Calculated properties

Formula & Method & Remark & Result \\
\hline
the gas-phase reaction YCp2(SH) → YCp2 + SH & ωB97M(2)//PBE0-D3(BJ) & not checked against measurements & bond dissociation enthalpy at 298 K 413.2 kJ/mol \\
gas-phase reaction Zr(NH2)3(NMe2) → Zr(NH2)2(NMe2) + NH2 & ωB97M(2)//PBE0-D3(BJ) & not checked against measurements & bond dissociation enthalpy at 298 K 414.5 kJ/mol \\
gas-phase reaction NbFCl4 → NbCl4 + F & CCSD(T)//PBE0-D3(BJ) & not checked against measurements & bond dissociation enthalpy at 298 K 435.6 kJ/mol \\
the gas-phase reaction SbI2 → SbI + I & r2SCAN-D4//PBE0-D3(BJ) & - & bond dissociation enthalpy at 298 K 201.9 kJ/mol \\
gas-phase reaction SbH2(NEt2) → SbH2 + NEt2 & ωB97M(2)//PBE0-D3(BJ) & not checked against measurements & bond dissociation enthalpy at 298 K 205.8 kJ/mol \\
the gas-phase reaction SnCl3(OiPr) → SnCl2(OiPr) + Cl & ωB97M-V//PBE0-D3(BJ) & - & bond dissociation enthalpy at 298 K 354.3 kJ/mol; Gibbs energy of reaction at 298 K and 1 bar 312 kJ/mol; Gibbs energy of reaction at 500 K and 1 bar 283 kJ/mol; Gibbs energy of reaction at 700 K and 1 bar 253 kJ/mol \\
gas-phase reaction SeH(NiPr2) → SeH + NiPr2 & PBE0-D3(BJ) & not checked against measurements & bond dissociation enthalpy at 298 K 187.1 kJ/mol; reaction entropy at 298 K and 1 bar 166 J/(mol K) \\
the gas-phase reaction SnCl3(OtBu) → SnCl2(OtBu) + Cl & ωB97M(2)//PBE0-D3(BJ) & - & bond dissociation enthalpy at 298 K 357.2 kJ/mol \\